Q: What does r²SCAN+rVV10//rev-vdW-DF2 give for an adlayer of ScCp on Sc/Si-terminated ScSi(010) (axes c < a < b) (1.6 nm² cell) (remark: not checked against measurements; lies above a mixture of thinner and denser layers in rev-vdW-DF2; may be too high, as it was run without spin)?
A: The adsorbate formation energy averaged over the layer, 1.3 nm⁻², with chemical potentials set by Sc(s), CH4(g) and H2(g) is 4.70 eV.

Task: estimate the RPBE//r²SCAN+rVV10 result for the reaction O-H* + Ta(NtBu)(NEt2)3 → O-Ta(NtBu)(NEt2)2* + HNEt2 (first ligand exchange) on OH-terminated amorphous InGaZnO4 (6.9 OH/nm²) (1.16 nm² surface cell) (remark: not checked against measurements; one patch of a glass that a learned potential made).
Answer: reactant adsorption energy (negative if bound) 1.13 eV, reaction energy from separated reactants to separated products -0.36 eV, energy change from the separated reactants to the separated products, at the energetically preferred site found -0.60 eV and reaction energy to the adsorbed product state, referenced to the separated reactants, before desorption 1.55 eV

Task: estimate the RPA@PBEsol//r²SCAN+rVV10 result for AlMe2Cl adsorbed on hydroxylated bixbyite In2O3(111), with 3.4 bridging OH per nm² (intact molecule, surface coverage 0.56 nm^-2) (remark: not checked against measurements; counts from the monomer, though the vapour can be largely dimers; at best metastable, as a reacted form is lower in r2SCAN+rVV10).
Answer: adsorption energy E_ads (negative = exothermic) -2.38 eV

Q: What does CCSD(T)//PBE0-D3(BJ) give for the gas-phase reaction SiF3(dmae) → SiF3 + dmae (dmae: 2-dimethylaminoethoxo) (remark: not checked against measurements)?
A: The bond dissociation energy at 298 K (as an enthalpy) is 557.8 kJ mol⁻¹.

Task: estimate the CCSD(T)//PBE0-D3(BJ) result for the gas-phase reaction SiH3(OPh) → SiH3 + OPh (remark: not checked against measurements).
Answer: bond dissociation energy at 298 K (as an enthalpy) 387.2 kJ mol⁻¹

Q: What does ωB97M(2)//PBE0-D3(BJ) give for the gas-phase reaction [InH2(vinyl)]2 → 2 InH2(vinyl) (remark: not checked against measurements)?
A: The dissociation enthalpy ΔH at 298 K is 87.2 kJ mol⁻¹.

Task: estimate the HSE06 on r²SCAN geometries result for an O atom (bonded to 2 In and 2 Zn; 3.17 Å from the defect) at an O vacancy (charge +2; the missing O was bonded to 1 In, 1 Ga and 2 Zn; nearest metals Zn at 2.3 Å, Zn at 2.3 Å, Ga at 2.9 Å, Ga at 3.2 Å and In at 3.7 Å) in amorphous mixed oxide of indium, gallium and zinc in the atomic proportions 4:2:3 (remark: such values missed their lab check; a learned potential made the glass; includes a lasting rearrangement of the glass).
Answer: ¹⁷O quadrupolar coupling constant C_Q 2.82 MHz

Q: What does DFT (r2SCAN) give for cubic InP (F-43m) (sheared along [11-2] on (111) with all other stress components relaxed to a constant 2 GPa hydrostatic tension, stress and strain in excess of their hydrostatic values)?
A: The lowest vibrational frequency of a small supercell strained 35% in shear (rigid translations removed, imaginary shown as negative) is 1.17 THz.

Q: What does ωB97M-V//ωB97X-D3(BJ) give for the gas-phase dissociative ionization e⁻ + Ti(MeCp)Cl3 → Ti(MeCp)Cl2 + Cl⁺ + 2 e⁻ (remark: not checked against measurements)?
A: The 0 K thermochemical threshold energy is 16.42 eV.

Q: What does r²SCAN+rVV10 give for the reaction Ru(EtCp)2 → C14H17Ru* + H* (by C-H scission; Ru(EtCp)2 = bis(ethylcyclopentadienyl)ruthenium) at a full inhibitor layer of butylphosphonic acid (bound by BuPO3H2 → PC4H10O3* + ½ H2; 5.7 per nm²) on clean ruthenium (0001) surface (1.57 nm² supercell) (remark: not checked against measurements; a structure isn't fully relaxed; a surface atom is drawn up, over an unknown barrier; from a constrained structure, not a true saddle; the reference layer relaxed to a lower form)?
A: The ΔE_TS (vs. separated reactants) is 7.78 eV, the reaction barrier from the adsorbed state is 8.45 eV and the transition-state energy difference between the inhibited and uninhibited surfaces (inhibited − uninhibited, each at its best site) is 10.07 eV.

Task: estimate the hybrid DFT (HSE06) result for Ge incorporated on the N sublattice in wurtzite GaN (total spin moment of 2 μB in the +1 charge state and 1 μB in the 0 charge state) (remark: from an extrapolated curve; such barriers missed their lab check, and real ones can be far lower).
Answer: classical electron capture barrier at charge +1 from the configuration coordinate diagram 0.76 eV and classical barrier for hole capture at charge state 0 (configuration-coordinate diagram) 0.35 eV

Q: What does CCSD(T)//ωB97X-D3(BJ) give for the gas-phase dissociative electron attachment e⁻ + Al(O)Me → AlMe + O⁻ (remark: not checked against measurements)?
A: The 0 K thermochemical threshold energy is 3.81 eV.

Task: estimate the rev-vdW-DF2 on r²SCAN+rVV10 geometries result for the reaction Si-C + H2O → Si-OH + H-C of one molecule with one Si-C bond in amorphous silicon oxycarbide with 9% C and no H (modelled as Si42C10O64) (at one 1.94 Å bond picked for a low transition state, with the attacked Si bonded to 3 O and 1 C, and the leaving C to 4 Si at angles of 106°, 110° and 114° to the bond) (remark: the same calculation in r2SCAN+rVV10 missed its lab check on reaction energies; the glass is a bond-switching model).
Answer: product-state energy with the free molecule plus empty glass as the zero of energy (negative = more stable) -1.02 eV

Task: estimate the DFT (r2SCAN) result for an In atom (bonded to 5 O; 2.90 Å from the defect) at an O vacancy holding two H (charge +2; as one H on metal and a hydroxyl; the missing O was bonded to 4 In; nearest metals In at 2.1 Å, In at 2.2 Å, In at 2.3 Å, In at 2.7 Å and In at 3.6 Å) in amorphous mixed oxide of indium, gallium and zinc in the atomic proportions 4:1:1 (remark: not checked against measurements; a learned potential made the glass; includes a lasting rearrangement of the glass; without the cell's charged background, about 0.2 eV higher per unit of positive charge; with the core hole its sign may differ).
Answer: initial-state indium 1s core-electron binding energy minus its mean value in the film without defects 0.12 eV and initial-state In 1s core-level shift (CLS) from the same atom's binding energy in the pristine structure -0.02 eV

Task: estimate the scalar-relativistic CCSD(T) result for a pair of neutral Be and I atoms in vacuum (lowest electronic state found, relative to the separated-atom limit) (remark: not checked against measurements; the basis may hold a barely bound electron too tightly).
Answer: interaction energy at a separation of 0.3 Å 1740.9 eV

Q: What does LAK + Landauer transport give for C at the Σ5 [001] symmetric tilt grain boundary with (210) boundary plane in fcc Ir (interstitial occupancy, solute areal density of 3.03×10¹⁴ cm⁻²) (remark: the same calculation in r2SCAN missed its lab check on pure metals' clean boundaries; may not be converged)?
A: The ΔRA relative to the clean boundary is 0.033 fΩ m², the Sharvin-corrected specific resistance is 0.518 fΩ m², the R̄ is 51.1 % and the Landauer conductance divided by cross-sectional area is 0.9868 ×10¹⁵ S/m².